[r²SCAN with semicore states] a-InGaZnO₄ (low density, 5.24 g/cc), O atom (bonded to 2 In and 2 Zn at 1.95 to 2.18 Å), pristine structure from quench run 6 (remark: such values missed their lab check; a learned potential made the glass): quadrupole coupling C_Q of ¹⁷O = 2.84 MHz